Rb3KIn4Sb4H4 [R3m]; DFT-PBEsol; cell volume per atom 29 A^3/atom
Ti7In4 [R-3m]; DFT-PBEsol; cell volume per atom 19 A^3/atom
LiF2H [R-3m], +1.5% biaxial strain in the (11-20) plane; DFT (LDA); cell volume per atom 8 A^3/atom
Pt4CuAl3 intermetallic [Pmmm], at 1.5 GPa; DFT-r2SCAN; cell volume per atom 14 A^3/atom